formula, symmetry, system, functional, remark, mean outward shift of the defect site's first shell of neighbours [Å], largest shift of a host atom [Å]
Ga5As4Sb, I-4m2, "neutral Ga-on-As antisite (site 2 of 2), 30-atom cell", r2SCAN, -, -0.029, 0.071
rhombohedral GaMg2O6Pt, "R3, no. 146", "neutral Ga-on-Pt antisite, 40-atom supercell", r2SCAN, -, 0.022, 0.172
Sr2Zn3Al4Si, P-4m2, "neutral Si-on-Zn antisite (4-fold site), 30-atom cell", r2SCAN, -, -0.008, 0.111
Mg3Y3PdGa2, P31m, "neutral Ga-on-Mg antisite, 27-atom cell", r2SCAN, -, -0.040, 0.109
TaAu5, Amm2, "neutral Au vacancy (site 3 of 5), 36-atom cell", r2SCAN, -, -0.065, 0.105
tetragonal AlN2Y, "P-4m2, no. 115", "neutral Y vacancy, 32-atom supercell", HSE06, -, 0.179, 0.347
MgHfPtZn, F-43m, "neutral Hf-on-Mg antisite, 32-atom cell", r2SCAN, -, -0.034, 0.128
triclinic MgSbSn, "P1, no. 1", "neutral Sn vacancy (site 2 of 2), 24-atom supercell", PBEsol, -, -0.424, 1.248
La3MoO6, R-3, "neutral Mo vacancy (site 1 of 2), 40-atom cell", HSE06, not the ground state, 0.270, 0.679
trigonal Al3Ge2La3Rh, "P31m, no. 157", "neutral Al-on-Ge antisite, 27-atom supercell", r2SCAN, -, -0.005, 0.082
rhombohedral C5Hf2Ta2W, "R-3m, no. 166", "neutral W vacancy, 40-atom supercell", r2SCAN, -, 0.035, 0.095
cubic MgNY3, "Pm-3m, no. 221", "neutral Mg vacancy, 40-atom supercell", r2SCAN, -, 0.036, 0.036
hexagonal Cd3S2Se, "P63mc, no. 186", "neutral Se vacancy, 36-atom supercell", r2SCAN, -, -0.501, 0.516
trigonal CsO8S2V, "P-3, no. 147", "neutral O vacancy (4-fold site), 36-atom supercell", PBEsol, -, -0.082, 0.082
tetragonal C3HfN3Ti5, "P4mm, no. 99", "neutral C-on-N antisite (site 3 of 3), 48-atom supercell", r2SCAN, -, -0.023, 0.038
Mo5RuAl2, P-4m2, "neutral Al-on-Mo antisite (site 1 of 2), 32-atom cell", r2SCAN, -, -0.007, 0.039